Calculated properties

SevenNet-l3i5 (machine-learned potential) run on ZnTlGaO4 (space group R3m), neutral Tl-on-Ga antisite, 28-atom cell, from the pure elements finished: formation energy = 3.53 eV
r2SCAN+rVV10 run on gamma-HMnO2 (space group P21/c), neutral O-site vacancy (3-fold site), 32-atom supercell, elemental reference states (remark: doubtful: it includes the strain energy of another functional's geometry) finished: formation energy = 4.01 eV
PET-MAD-S 1.6 (machine-learned potential) run on Ga2NP (space group R3m), neutral interstitial P, 28-atom supercell, elemental reference states finished: formation energy = 1.84 eV
PBEsol run on TaNbCN (space group R3m), neutral Ta-on-Nb antisite, 28-atom cell, from the pure elements finished: formation energy = 0.10 eV
LAK run on PbCdSSe (space group R3m), neutral Se-site vacancy, 28-atom supercell, elemental reference states (remark: doubtful: it includes the strain energy of another functional's geometry) finished: formation energy = 2.18 eV
MACE-MPA-0 (machine-learned potential) run on In3NPAs (space group Imm2), neutral N vacancy, 30-atom cell, from the pure elements finished: formation energy = 0.24 eV
r2SCAN run on In3P2As (space group P3m1), neutral In-on-P antisite defect (site 2 of 2), 24-atom supercell, elemental reference states (remark: doubtful: it includes the strain energy of another functional's geometry) finished: formation energy = 2.66 eV
SevenNet-l3i5 (machine-learned potential) run on ilmenite cadmium metastannate, neutral Sn-site vacancy, 40-atom supercell, elemental reference states finished: formation energy = 10.03 eV
GFN1-xTB (tight binding) run on palladium (Pd) (space group Fm-3m), neutral Pd vacancy, 27-atom supercell, elemental reference states finished: formation energy = 0.86 eV; vs experimental value: Pd (fcc, Fm-3m): vacancy formation energy 1.85 eV
SevenNet-0 (machine-learned potential) run on GaSe, neutral Se vacancy in a sheet, 36-atom cell, Se-rich finished: formation energy = 2.02 eV
PBE run on rock-salt titanium nitride (space group Fm-3m), neutral Ti-site vacancy, supercell of 32 atoms, under nitrogen-rich conditions finished: formation energy = -0.07 eV
PBEsol run on CsLuS2 (space group P63/mmc), neutral Cs vacancy, 32-atom cell, from the pure elements finished: formation energy = 2.88 eV
r2SCAN run on GeSi9C4 (space group Cm), neutral Si-site vacancy (site 5 of 9), 42-atom supercell, elemental reference states finished: formation energy = 1.86 eV
r2SCAN+D4 run on In4P2AsSb (space group Amm2), neutral As-on-In antisite defect (next to 2 P and 2 Sb), 32-atom supercell, elemental reference states (remark: doubtful: it includes the strain energy of another functional's geometry) finished: formation energy = 1.74 eV
PBE run on NbMoN2 (space group P-6m2), neutral N-site vacancy, 36-atom supercell, elemental reference states finished: formation energy = 0.50 eV
PBEsol run on potassium sulfide (K2S) (space group Fm-3m), neutral interstitial Li atom, supercell of 24 atoms, under potassium-rich conditions finished: formation energy = 1.21 eV
r2SCAN run on Sc2Zn2InGaO8 (space group Cm), neutral Sc-site vacancy (site 1 of 2), 28-atom supercell, elemental reference states (remark: doubtful: it includes the strain energy of another functional's geometry) finished: formation energy = 12.61 eV
MACE-MPA-0 (machine-learned potential) run on SnZnSSe (space group R3m), neutral Se-site vacancy, 28-atom supercell, elemental reference states (remark: doubtful: it includes the strain energy of another functional's geometry) finished: formation energy = 1.98 eV
MACE-MPA-0 (machine-learned potential) run on MgZnO2 (space group R-3m), neutral Zn vacancy, 28-atom cell, from the pure elements finished: formation energy = 3.60 eV
PBE run on Al2Ir (space group P4/mmm), neutral Ir-on-Al antisite defect, supercell of 24 atoms, under iridium-rich conditions finished: formation energy = -0.07 eV
PBE run on FeNiF4 (space group Cmmm), neutral F-site vacancy (next to 1 Fe and 2 Ni), 24-atom supercell, elemental reference states finished: formation energy = 4.24 eV
LDA run on Mo2SSe3 (space group P3m1), neutral Mo-site vacancy (next to 3 S and 3 Se), 24-atom supercell, elemental reference states (remark: doubtful: it includes the strain energy of another functional's geometry) finished: formation energy = 5.96 eV
PET-OMat-S (machine-learned potential) run on rutile germanium dioxide, neutral O-site vacancy, supercell of 24 atoms, under germanium-rich conditions finished: formation energy = 1.95 eV
LDA run on ZrAl3 (space group C2/m), neutral Al vacancy (site 2 of 3), 32-atom cell, Al-rich (remark: doubtful: it includes the strain energy of another functional's geometry) finished: formation energy = 2.48 eV